Calculations on tricarbonyl(trimethylenemethane)ruthenium adsorbed on a full inhibitor layer of (dimethylamino)trimethylsilane (bound by SiMe3(NMe2) → SiC5H14N* + ½ H2; 2.0 per nm²) on clean Cu(100) surface (A = 1.01 nm², P = 10 Pa) with transition-state theory on rev-vdW-DF2//r2SCAN+rVV10 (remark: not checked against measurements; with estimated vibrations) yield a log10 of the equilibrium fractional coverage of the molecular (non-dissociated) precursor state at 250 °C, ignoring its reactions of -9.8.

With transition-state theory on optB88-vdW//r2SCAN+rVV10, we obtain for MoO2Br2 adsorbed on a full inhibitor layer of bis(dimethylamino)dimethylsilane (bound by SiMe2(NMe2)2 → SiC4H12N* + C2H6N*; 1.3 per nm²), less one molecule per cell, on clean W(110) surface (A = 1.48 nm², P = 10 Pa) (remark: not checked against measurements; with estimated vibrations) a log10 of the equilibrium fractional coverage of the molecular (non-dissociated) precursor state at 400 °C, ignoring its reactions of 0.0.

Calculations on the reaction O-H* + Cu(hfac)2 → O-Cu(hfac)* + Hhfac (Cu(hfac)2 = bis(hexafluoroacetylacetonato)copper) on non-crystalline SiO₂ with 4.1 surface OH groups per square nanometer (simulation cell cross-section 2.90 nm²) with ωB97M-V//r2SCAN+rVV10 (remark: r2SCAN+rVV10 missed its lab check on barriers; one patch of a glass that a learned potential made; the slab has a lower form) yield an activation barrier relative to the adsorbed state of 1.07 eV and an apparent activation energy relative to the separated reactants of -0.37 eV.

Calculations on the reaction Hf(NMe2)4 → C8H23HfN4* + H* (by C-H scission, on the surface's metal atoms; Hf(NMe2)4 = tetrakis(dimethylamido)hafnium) at a full inhibitor layer of aniline (bound by aniline → C6H6N* + ½ H2; 4.0 per nm²) on Ru(0001), with a quarter layer of O in hcp hollows (2×2) (1.76 nm² cell) with optB88-vdW//r2SCAN+rVV10 (remark: not checked against measurements; a product has no bond to the surface, and might desorb) yield a reaction energy to the adsorbed products, relative to the separated reactants of 0.10 eV.